Computed values

PBE predicts that tetragonal Mg2LiIr3In2 [P-4m2] has a density of 10.96 g/cm³, a mean distance to the nearest neighbour of 2.753 Å, a lattice constant a of 4.541 Å, a lattice constant c of 6.332 Å and a mean distance from the Ir site to its 8 nearest neighbours of 2.764 Å.